DFT results

Formula  Case  Theory  Remark  Mean harmonic wavenumber weighted by IR intensity [1/cm]
amorphous SiO2 with 4.1 OH per nm²  band of the Si-O stretch of OH bonded to Si (mixed with the motion of the slab's own bonds; 4 modes per cell) at the reacting site before the step O-H* + SiH3(NiPr2) → O-SiH3* + HNiPr2, 1.5 nm² cell  DFT (PBEsol)  such values missed their lab check in r2SCAN+rVV10; one small patch, and a learned potential made the glass  960